First-principles data

Within transition-state theory on rev-vdW-DF2//r²SCAN+rVV10, the reaction acetone → C3H6O(CH3)* (in which the surface's Si-C bond parts, with what it took from the surface in brackets) on model SiOCH: methylated a-SiO2, 2.8 Si-CH3 nm⁻², 1.4 OH nm⁻² (A = 1.45 nm², P = 10 Pa) (remark: this method missed its lab check on sticking probabilities; one patch of a glass that a learned potential made; the slab may have a lower form; with estimated vibrations) is found to have a log10 of the net rate per site in s⁻¹ at 150 °C, ignoring competing reactions of -26.6, a log10 of the net rate per site in s⁻¹ at 250 °C, ignoring competing reactions of -21.6, a log10 of the net rate per site in s⁻¹ at 350 °C, ignoring competing reactions of -18.2 and a log10 of the net rate per site in s⁻¹ at 450 °C, ignoring competing reactions of -15.7.
Within DFT-HSE06, Si on Ga's site in ZnInGaO4 in R3m (remark: a further charge may be stable; this method missed its lab check) is found to have a maximum stable charge state, q_max of 1 e and a lowest stable charge state of 0.00 e.